When an ordered Zr$_{0.2}$Ti$_{0.8}$N(110) slab (space group I4/mmm) (8.5 Å film) is calculated with DFT (LDA), the mean NN distance is 2.023 Å, the distance between the top and bottom atomic planes of the slab is 6.733 Å and the smallest interatomic separation is 1.932 Å.

We ran DFT-PBEsol on a Pt$_{2}$Ga$_{3}$(0001) slab (space group P$\bar{3}$m1) (15.8 Å film) and found that its mean NN distance is 2.554 Å, its distance between the top and bottom atomic planes of the slab is 14.06 Å and its smallest interatomic separation is 2.491 Å.

We ran DFT (LDA) on the (100) surface of MgGeO3 (space group C2/m) (16.0 Å film) and found that its electron affinity (EA) is 4.85 eV.

When SbGaSe$_{2}$Te (space group R3m) is calculated with PBEsol+D3(BJ), the near-Fermi-level density of states (DOS, window half-width ≈ 0.2 eV) is 0.164 states/eV per atom.

When Ta on the Zr site (next to 4 S and 4 Se) in a sheet of ZrSeS$_{2}$ (1 in 8) is calculated with WC (remark: doubtful), the electron work function is 4.97 eV.

We ran LDA (VWN) on a two-dimensional structure of NbOSe (space group P6$_{3}$mc) (2 layers) and found that its near-Fermi-level density of states (DOS, window half-width ≈ 0.2 eV) is 1.221 states/eV per atom.

We ran DFT-PBE on a neutral S vacancy in PbSnSSe (space group R3m) (28-atom cell) and found that its average outward breathing displacement of the defect's nearest neighbours is -0.038 Å and its maximum atomic displacement in the host lattice is 0.166 Å.

We ran DFT-PBEsol on a NaCl-type SnSe(110) slab (6.4 Å film) and found that its surface energy γ is 0.56 J/m^2.

We ran DFT-PBEsol on a neutral Zn vacancy (site 2 of 3) in ordered Mg$_{0.4}$Zn$_{0.6}$O (space group Cm) (30-atom cell) and found that its net spin magnetisation per cell is 2 μB and its maximum atom-resolved spin moment is 0.257 μB.

When ordered AgAl$_{0.25}$In$_{0.75}$ (space group P$\bar{6}$m2) is calculated with DFT-PBE, the calculated VBM–CBM gap is 0.00 eV.

We ran DFT-PBEsol on rutile CrO$_{2}$ (space group P4$_{2}$/mnm) and found that its near-Fermi-level density of states (DOS, window half-width ≈ 0.4 eV) is 0.330 states/eV per atom, its electron spin polarization in an energy window around E$_{F}$ is 96.67 % and its maximum atom-resolved spin moment is 1.717 μB.

When Cu on the Zn site in ordered Mg$_{0.75}$Zn$_{0.25}$O (space group C2/m) (1 in 4) is calculated with LDA+U, the net spin magnetisation per cell is 1 μB and the maximum atom-resolved spin moment is 0.652 μB.

We ran DFT-PBE on AlGaO$_{3}$ (space group R3c) (remark: doubtful: it includes the strain energy of another functional's geometry) and found that its formation enthalpy is -2.37 eV/atom.

We ran PBE+D3(BJ) on a two-dimensional structure of HfSeTe (space group P3m1) (4 layers) and found that its mean NN distance is 2.736 Å, its distance between the outermost atomic planes is 22.54 Å and its mean spacing of neighbouring layers is 6.384 Å.

We ran DFT-PBEsol on Ru substituting for Ni (site 1 of 2) in CoNi3Si8 (space group Cmmm) (1 in 6) and found that its unit cell dimension a is 7.613 Å, its unit-cell parameter b is 10.82 Å, its unit cell dimension c is 3.803 Å, its mean distance between the dopant and its 8 nearest neighbours is 2.381 Å and its atomic volume change ΔΩ/Ω$_{0}$ is 2.152 %.

When In on the Zn site in ordered Mg$_{0.6}$Zn$_{0.4}$O (space group C2/m) (1 in 6) is calculated with DFT (LDA), the unit cell dimension a is 9.958 Å, the unit-cell parameter b is 2.999 Å, the unit cell dimension c is 7.363 Å, the mean distance between the dopant and its 6 nearest neighbours is 2.195 Å and the atomic volume change ΔΩ/Ω$_{0}$ is 4.233 %.